Computed values

At the r2SCAN level, tetragonal YRh₄B₄ (P4₂/nmc) shows an a of 5.309 Å and a lattice parameter c of 7.415 Å. As measured, YRh4B4 (P42/nmc) has a = 5.308, c = 7.403 Å (CeCo4B4 type).

According to PBEsol, a single Nb self-diffusion hop by the vacancy mechanism in tetragonal Al₃Nb (I4/mmm) (D0_22 structure, jump vector (-1, 0, 0) in fractional coordinates, jump length 3.83 Å) (remark: not checked against measurements; another atom leaves its site on the way) has a migration barrier of 7.35 eV.

At the LAK on r2SCAN geometries level, an O atom (bonded to 2 In, 1 Ga and 1 Zn; 3.06 Å from the defect) at an O vacancy holding one H (charge +1; as H on metal; the missing O was bonded to 2 In and 2 Zn; nearest metals In at 2.0 Å, Zn at 2.2 Å, In at 2.2 Å, Zn at 2.3 Å and Ga at 3.4 Å) in low-density a-InGaZnO₄ (ρ = 5.24 g/cm³) (remark: such values missed their lab check; a learned potential made the glass) shows a ¹⁷O quadrupolar coupling constant C_Q of -2.47 MHz.

At the PBEsol ΔSCF on r2SCAN+rVV10 geometries level, an F atom (in C4F6, which has no bond to the surface; bonded to C; F-C 1.30 Å; one of 2 alike) of reacted octafluorocyclobutane (split into C4F6 (with no bond to the surface) and 2 × F (on Si)) on bare NiSi(010), in the setting Pnma, whose b is the shortest axis (coverage 0.89 per nm²) (remark: its lab check passed, but had no case like this; the thin slab distorts; the surface is metastable, as it has a lower form; other products may be lower; a charge-transfer final state, so the main line may lie higher) shows a F 1s binding energy (referenced to the Fermi level, calibrated to one measured line) of 688.25 eV.

At the rev-vdW-DF2 level, the decomposition of surface-bound SiH₄ to surface-bound SiH₃ and H on Ru(0001) with 7.9 coadsorbed O atoms per nm² (A = 1.02 nm²) (remark: not checked against measurements; it may split as it lands) shows a Δ_rE for separately adsorbed species of -0.08 eV.

According to r2SCAN+rVV10, polar orthorhombic HfO₂ (space group 29) with cation-site Bi at 12.5% and compensating O vacancies on 3.12% of the O sublattice (σ = 0, Hf₂₈Bi₄O₆₂ SQS (one configuration), monodomain, direction 1 = longest axis, direction 3 = +P defined from the fluorite structure) (remark: not checked against measurements) has an e33 of -1.44 C/m², an e31 of -1.81 C/m², an e32 of -1.54 C/m², an e15 of -0.45 C/m² and an e24 of 0.57 C/m².

At the optB88-vdW//rev-vdW-DF2 level, the reaction Ru(Me-amd)2(CO)2* → Ru(Me-amd)(CO)2* + Me-amd* on Al-terminated RuAl(100) (Me-amd: N,N'-dimethylacetamidinate) (remark: this method puts whole depositions too far uphill) shows a Δ_rE for separately adsorbed species of -3.50 eV.

According to HSE06-D3(BJ) on r2SCAN+rVV10 geometries, a parallel bilayer of H-MoTe2 sliding from AbA BcB to AbA CaC stacking (under a vertical pressure of 4 GPa, sites lettered from the bottom, anions in capitals) (remark: not checked against measurements) has an electrostatic potential step change (top − bottom, in vacuum) of 211.7 mV and a magnitude of ΔP_2D/2 on switching (out-of-plane dipole per unit area) of 0.937 pC/m.